DFT results

Q: What does r2SCAN give for Ga₃Al₂As₂P₃ [Cm] (remark: doubtful: it includes the strain energy of another functional's geometry)?
A: The E_mix (ref. Ga₃Al₂P₅ and Ga₃Al₂As₅, both Cm) is 11.87 meV per atom.